DFT results

Formula & Case & Functional & Remark & Removal energy (at the easiest site found, with any ligands taken from the surface) [eV] \\
\hline
fluorinated anatase TiO2(001), with 4.7 terminal F per nm², after replacing 1.6 O per nm² by 2 F each & removal of one surface atom as TiF4(g), 1.28 nm² cell & r2SCAN+rVV10 & not checked against measurements; a rebuilt layer, which a real surface needn't reach; an upper bound & 5.03 \\
initially bare NbN(100) after substitution of 7.7 N/nm² by O & removal of one surface atom as Nb(g), 0.78 nm² cell & r2SCAN+rVV10 & not checked against measurements; a rebuilt layer, which a real surface needn't reach; an upper bound & 8.08 \\
hexagonal La₂O₃(0001) dosed from the pristine state to 5.8 adsorbed HCl per nm² & removal of one surface atom as H2O(g), 1.20 nm² cell & r2SCAN+rVV10 & not checked against measurements; a rebuilt layer, which a real surface needn't reach; an upper bound & 1.53 \\
initially bare W(110), after adsorbing 10.6 I per nm² & removal of one surface atom as WI5(g), 0.85 nm² cell & rev-vdW-DF2//r2SCAN+rVV10 & not checked against measurements; a rebuilt layer, which a real surface needn't reach; an upper bound & 2.74 \\
HCl-covered Cu₂O(111) (7.3 HCl/nm², initially bare) & removal of one surface atom as H2O(g), 1.24 nm² cell & r2SCAN+rVV10 & not checked against measurements; a rebuilt layer, which a real surface needn't reach; an upper bound & 1.03 \\
initially bare monoclinic WO3(001), after replacing 2.8 O per nm² by 2 Br each & removal of one surface atom as WO2Br2(g), 1.08 nm² cell & RPBE//r2SCAN+rVV10 & not checked against measurements; an upper bound & 0.45 \\
clean InP(110) surface after uptake of 10.9 H atoms/nm² & removal of one surface atom as PH3(g), 1.47 nm² cell & HSE06//r2SCAN+rVV10 & not checked against measurements; a rebuilt layer, which a real surface needn't reach; an upper bound & 0.50 \\
clean In₀.₅Ga₀.₅As(110) surface after uptake of 8.2 Cl atoms/nm² & removal of one surface atom as InCl(g), 1.46 nm² cell & r2SCAN+rVV10 & not checked against measurements; a rebuilt layer, which a real surface needn't reach; an upper bound; the alloy is an ordered stand-in & 1.62 \\
dimerized Ge(100)-(2×1) surface with one H per dimer atom, after 0.8 O/nm² are adsorbed & removal of one surface atom as Ge(g), 1.28 nm² cell & RPBE//r2SCAN+rVV10 & not checked against measurements; an upper bound & 4.18 \\
clean GaN(101̄0) surface after uptake of 8.1 H atoms/nm² & removal of one surface atom as NH3(g), 0.99 nm² cell & rev-vdW-DF2//r2SCAN+rVV10 & not checked against measurements; an upper bound & 3.27 \\
initially clean Mo(100) after adsorption of 20.2 H atoms per nm² & removal of one surface atom as Mo(g), 0.79 nm² cell & RPBE//r2SCAN+rVV10 & not checked against measurements; an upper bound; r2SCAN+rVV10's magnetism here may be an artefact & 6.43 \\
rearranged form of amorphous Ta2O5 with OH, after adsorbing 0.8 HCl per nm² & removal of one surface atom as H2O(g), 1.27 nm² cell & HSE06//r2SCAN+rVV10 & not checked against measurements; an upper bound; one patch of a glass that a learned potential made; the starting surface has a lower form & 1.10 \\